Calculated properties

Q: What does LC-ωPBE-D3(BJ)/SMD//B3LYP-D4 with no outer waters give for the aqueous equilibrium [GaCl4]⁻ + Cl⁻ ⇌ [GaCl5]²⁻ (remark: the same calculation in ωB97M-V/SMD missed its lab check; the method's mean absolute error on like measurements is 8.8 log units)?
A: The log stability constant (log₁₀ K) at 25 °C is -8.9.